r²SCAN+rVV10 gives the (100) surface of AgZnGaTe3 [C2221] a surface energy of 0.50 J/m2. r2SCAN meta-GGA predicts that the Sc1 Si1 W1 (11-20) surface [No. 189] has a surface energy of 2.08 J/m2. r2SCAN meta-GGA predicts that the C14 Laves phase ZrTc2 (21-30) surface has a surface energy of 2.65 J/m2. r²SCAN+rVV10 predicts that the Ge2 Mn1 Se4 (0001) surface [No. 166] has a surface energy of 0.17 J/m2. r2SCAN meta-GGA gives the (110) surface of Ga7AlAs8 [F-43m] a surface energy of 0.74 J/m2. r²SCAN+rVV10 predicts that the Ge1 Mg2 N4 Sn1 (210) surface [No. 7] (remark: may be polar) has a surface energy of 2.01 J/m2. r2SCAN meta-GGA gives the (100) surface of Sc2InS4 [C2/m] a surface energy of 0.46 J/m2. r2SCAN meta-GGA gives the (321) surface of β-tin Ge [I41/amd] a surface energy of 0.47 J/m2. As measured, Ge (Fd-3m) has a surface energy of 1.06 J/m² ({111} implied). DFT-LDA gives the Hf2 Si1 (332) surface [No. 140] a surface energy of 2.51 J/m2. r2SCAN meta-GGA predicts that the B1 Co4 La1 (21-30) surface [No. 191] has a surface energy of 1.81 J/m2. r2SCAN meta-GGA predicts that the Ho2 Nb3 Si4 (011) surface [No. 62] has a surface energy of 2.07 J/m2. DFT (PBEsol) gives the Ge64 Pt1 (02-21) surface [No. 166] a surface energy of 0.94 J/m2.